Computed values

crystal, system, theory, result
4H-silicon carbide, "In atom occupying a C lattice site (InC), substitutional site 2b, coordination number 4 with Si ligands, mean bond length at the site 1.88 Å", DD-RSH-CAM, "d_min(In–Si), q = +1 2.30 angstrom; In off-site displacement, q = +1 0.06 angstrom; d_min(In–Si), q = 0 2.28 angstrom; In off-site displacement, q = 0 0.05 angstrom; d_min(In–Si), q = -1 2.27 angstrom; In off-site displacement, q = -1 0.01 angstrom"
zinc-blende Ge0.5Si0.5, In atom occupying a Ge lattice site (InGe), HSE06 hybrid DFT, "d_min(In–Si), q = 0 2.49 angstrom; In off-site displacement, q = 0 0.03 angstrom; d_min(In–Si), q = -1 2.48 angstrom; In off-site displacement, q = -1 0.00 angstrom"